Computed values

- ScZrMoO6 (space group P42nm): r²SCAN+U scandium phonon band centre 264 cm^-1, zirconium phonon band centre 200 cm^-1, molybdenum phonon band centre 245 cm^-1, oxygen phonon band centre 424 cm^-1
- orthorhombic PbBi$_2$Nb$_2$O$_9$: DFT-r2SCAN lead phonon band centre 76 cm^-1, bismuth phonon band centre 97 cm^-1, niobium phonon band centre 250 cm^-1, oxygen phonon band centre 386 cm^-1
- Ba2Co2ClF7 (space group P21/m): r²SCAN+U barium phonon band centre 96 cm^-1, cobalt phonon band centre 216 cm^-1, chlorine phonon band centre 161 cm^-1, fluorine phonon band centre 256 cm^-1
- HgZn(SeCN)$_4$ (space group I$\bar{4}$): DFT-r2SCAN mercury phonon band centre 60 cm^-1, zinc phonon band centre 181 cm^-1, carbon phonon band centre 720 cm^-1, nitrogen phonon band centre 564 cm^-1, selenium phonon band centre 130 cm^-1